Calculated properties

When Hf8Rh2AgAu (I4/mmm) is calculated with TM, the D(E) averaged from about 0.4 eV below to about 0.4 eV above E_F is 0.610 states/eV per atom and the ΔH_mix relative to Hf4RhAu (P4/mmm) and Hf4RhAg (P4/mmm) is -1.407 meV per atom. When CaIn2O4 (P2_1/m) is calculated with MACE-MPA-0 (machine-learned potential), the Hill shear modulus is 38.67 GPa, the aggregate Young's modulus Y (VRH) is 101.3 GPa, the largest normal-mode wavenumber at the simulation cell's Brillouin-zone center is 546.5 cm⁻¹, the polycrystalline Poisson's ratio ν (Hill average) is 0.309, the polycrystalline longitudinal sound velocity is 5.116 km s⁻¹ and the polycrystalline shear wave velocity is 2.688 km s⁻¹.